DFT results

Formula & Space group & Method & Density [g/cm³] & Energy above competing phases [meV/atom] & Cohesive energy [eV/atom] & States at Fermi level [per eV per atom] \\
\hline
YPd2In & #194 & DFT (r2SCAN) & 8.66 & 13 & 4.54 & 0.52 \\